Computed values

oxygen-deficient Al-doped rutile TiO2 (2 Ti-site Al and 1 O vacancy in 8 f.u.), lowest arrangement found, (110) film strained 50% of the way to the lattice of RuO2, space group Cm
functional: DFT (PBEsol)
remark: not checked against measurements
total-energy difference (strained minus stress-free cell): 16.9 meV per formula unit
in-plane stress (σ_xx + σ_yy)/2 (tensile positive): 3.3 GPa
in-plane strain imposed via the basal lattice parameter (positive = tensile): -0.90 %
imposed in-plane lattice strain via the c-axis length (+ = tensile): 2.48 %

the gas-phase reaction Al(dmap)(CH3)2 → Al(CH3N(CH3)CH2CH(CH2)O)(CH3) + CH4, dmap: 1-dimethylamino-2-propoxide
functional: transition-state theory on CCSD(T)//PBE0-D3(BJ) with Lindemann falloff
remark: the same calculation in ωB97M-V missed its lab check on main-group rates
lg(k/s⁻¹) at 300 °C in 100 Pa of N2: -13.8

Ir(111)-(2×2) with 0.25 ML of O in fcc sites, C atom (in C6H14NSi; bonded to H, N and 2 C; one of 2 alike) of reacted SiH3(NiPr2) (split into C6H14NSi (on Ir and O), 2 × H (on Ir) and OH (with O from the slab, with no bond to the surface)), adsorbed at an areal density of 0.98/nm²
functional: PBEsol ΔSCF on r²SCAN+rVV10 geometries
remark: not checked against measurements; other products may be lower
core-level C 1s binding-energy shift (relative to C bonded to H, N and 2 C in gaseous SiH3(NiPr2), after adding the adsorbate-free surface's work function): -1.02 eV

reactant complex of the gas-phase reaction Hf(CH3)2Cp2 + Si(O)(OSiH3)2 → Hf(OSi(OSiH3)2(cyclo[CHCHCHCHCH]))(CH3)2Cp, singlet; second reactant: a molecular model of a silanone, which is an Si=O; surface modeled: silica
functional: PW6B95-D3(BJ)//ωB97X-D3(BJ)
remark: not checked against measurements
H − H(separated reactants) at 298 K: -44.8 kJ/mol

H-precovered 4H-SiC(000-1) surface with bilayer steps, bare only where the reaction needs open sites, reaction CH3* → CH3(g) (desorption of a radical) at a surface Si atom at a step's edge, next to an H-covered Si atom, in-plane cell area 2.62 nm²
functional: RPBE//r²SCAN+rVV10
remark: not checked against measurements
desorption reaction energy: 3.08 eV

amorphous InGaZnO4 of low density (5.53 g/cm³), In atom (neighbours O at 2.14, 2.14, 2.19, 2.31 and 2.38 Å; H at 1.81 Å; nearest metal Zn at 3.17 Å; 1.81 Å from the defect) at interstitial H (charge -1; as H on metal; nearest metals In at 1.8 Å, In at 2.0 Å, In at 3.3 Å, Zn at 3.4 Å and Ga at 3.4 Å)
functional: r2SCAN meta-GGA
remark: not checked against measurements; a learned potential made the glass; usually not the lowest form at this charge; without the cell's charged background, about 0.2 eV higher per unit of positive charge; with the core hole its sign may differ
In 1s binding energy shift without final-state effects, relative to the In average in the defect-free film: 0.00 eV
initial-state In 1s core-level binding energy shift relative to the same atom in the defect-free structure: -0.33 eV

alpha-Al2O3 (space group R-3c), B(O)
functional: r2SCAN meta-GGA
number of unpaired electrons (q = +5): 0.0
number of unpaired electrons (q = +3): 0.0
number of unpaired electrons (q = +2): 1
number of unpaired electrons (q = +1): 0.0
number of unpaired electrons (q = 0): 1
number of unpaired electrons (q = -1): 0.0

hydroxylated hexagonal La2O3(0001) at a coverage of 10.0 OH per nm², band of the bend of OH bonded to two La (mixed with the bend of OH bonded to three La; the lower in wavenumber of 2 such; one mode per cell), in-plane cell area of 1.2 nm²
functional: rev-vdW-DF2
remark: such values missed their lab check in r2SCAN+rVV10; one of several forms of this termination
harmonic normal-mode frequency: 456 1/cm

gaseous SnCl3(OtBu)⁻, doublet, anion of: (tert-butoxo)trichlorotin
functional: ωB97X-D3(BJ)
q_Hirshfeld(Sn): 0.42 e
least positive Hirshfeld charge at a single Cl center: -0.36 e
highest net charge on an individual chlorine atom from Hirshfeld population analysis: -0.31 e
net Hirshfeld charge on the OtBu ligand: -0.39 e
unpaired spin population on tin from Hirshfeld analysis: 0.44
min. Hirshfeld spin on one Cl atom: 0.09

wurtzite Ga0.75Sc0.25N doped with 12.5% Gd on the cation sites, zero stress, one Ga30Sc12Gd6N48 SQS supercell, coherent switching path through the planar layered-hexagonal structure
functional: HSE06 on r²SCAN+rVV10 geometries
remark: not checked against measurements
ferroelectric switching energy barrier: 207.9 meV per formula unit

wurtzite OZn, As(Zn), charge +3, defect conc. 1E20 cm-3, w/o free-carrier scattering
functional: PBEsol (partly with r²SCAN force constants) + T-matrix and Boltzmann transport
remark: the same calculation in r2SCAN missed its lab check on dopants that give free carriers; the defect's scattering is probably a little low
average phonon-defect relaxation rate 1/τ at 1.5 THz, force-constant change only: 4.7 ns⁻¹
average phonon-defect relaxation rate 1/τ at 2 THz, force-constant change only: 31 ns⁻¹
average phonon-defect relaxation rate 1/τ at 3 THz, force-constant change only: 120 ns⁻¹
average phonon-defect relaxation rate 1/τ at 4 THz, force-constant change only: 94 ns⁻¹

In-Ga-O in the amorphous phase (In:Ga at. ratio 1:1), O atom (bonded to 2 In and 1 Ga at 1.93 to 2.13 Å), pristine, quenched model 3
functional: r2SCAN meta-GGA
remark: such values missed their lab check; a learned potential made the glass
oxygen-17 quadrupolar coupling C_Q: 5.62 MHz
quadrupole asymmetry parameter η: 0.35